initially clean Cu(111) surface with H at a coverage of 6.1 × 10¹⁴ cm⁻², recoil ejection of Cu from the surface, kick along the outward normal to the Cu atom, which has 9 Cu-Cu and 2 Cu-H bonds to the surface and lies 0.94 Å below the highest atom, 0.66 nm² cell at 0 K, one trajectory after a recoil of 5.279 eV, the departing fragment being the kicked atoms with any ligands that hung on them, less any that have broken away
functional: r2SCAN molecular dynamics
M_frag (atomic spheres) at 13.99 fs: 0.00 Bohr magnetons
M_frag (atomic spheres) at 27.19 fs: 0.00 Bohr magnetons
M_frag (atomic spheres) at 40.39 fs: 0.00 Bohr magnetons
M_frag (atomic spheres) at 55.79 fs: 0.00 Bohr magnetons
M_frag (atomic spheres) at 73.39 fs: 0.00 Bohr magnetons
M_frag (atomic spheres) at 99.79 fs: 0.00 Bohr magnetons

monoclinic ZrO2 in P21/c, Ge on Zr's site next to Nb on Zr's site, charge 0, spin 1/2, about C1 symmetry, nucleus: O with 3 Zr at 2.09 to 2.17 Å, 2.54 Å from the atom with the most spin
functional: DFT-HSE06
remark: this charge is never the stable one
isotropic hyperfine interaction with the oxygen-17 nucleus: -37.1 MHz
¹⁷O anisotropic HFCC A_aniso (A∥ = A_iso + 2A_aniso): -5.46 MHz
¹⁷O quadrupolar coupling constant CQ: -1.17 MHz
quadrupole asymmetry parameter: 0.10
Voronoi spin population of the atom: 0.046 electrons
s contribution to the site's PAW-sphere spin magnetisation: 0.004 electrons

Q³ α-cristobalite SiO2(101) surface (4.9 SiOH nm⁻²), band of the rock of CH3 bonded to Si (mixed with the antisymmetric Si-C stretch of CH3 bonded to Si; the 2nd highest in wavenumber of 3 such; 2 modes per cell) at the reacting site before the step O-SiMe3* + WF6 → O-WF5* + SiMe3F (earlier: SiMe3(NMe2) binds at O-H and loses NMe2 as HNMe2), cell area 1.6 nm²
functional: rev-vdW-DF2
remark: not checked against measurements
infrared intensity I⊥ (per cell, field perpendicular to the surface plane): 0.4 km/mol

polar orthorhombic (Pca21) HfO2 with La on 3.12% of the cation sites and V on 3.12% of the cation sites, stress-free, one quasi-random Hf30LaVO64 cell, uniform polarization reversal with oxygen crossing the cation planes, through Pbcm
functional: HSE06 on r2SCAN+rVV10 geometries
calculated E_gap (at the transition state): 3.1 eV